Ga3AlP4 in P-43m, interstitial silicon atom, chemically ordered alloy / HSE06 hybrid DFT (remark: a lower state may be missing; the guest may have taken a host atom's site; a charge may not be stable; this method missed its lab check) / transition level above valence band (0/-2): 2.01 eV / transition level below conduction band (0/-2): 0.28 eV
wurtzite GaN, arsenic at the nitrogen position adjacent to arsenic at the nitrogen position, net spin moment: 0 μB for charge +2, 1 μB for charge +1 / HSE06 hybrid DFT / transition level above valence band (+2/+1): 1.15 eV / transition level below conduction band (+2/+1): 2.07 eV
c-In2O3, interstitial platinum atom / DD-RSH-CAM (remark: a lower state may be missing; spin-orbit coupling matters here, and is left out; less sure for a partly filled d or f shell; the host's gap may be too wide; this method missed its lab check) / transition level above valence band (+4/+2): 1.94 eV / transition level below conduction band (+4/+2): 1.73 eV
freestanding 1T-ZrS2 monolayer with one Sb adatom / r²SCAN+rVV10 + SOC (remark: such values missed their lab check) / transition level above valence band (0/-1): 1.55 eV / transition level below conduction band (0/-1): -0.06 eV / transition level relative to the vacuum level (0/-1): -5.21 eV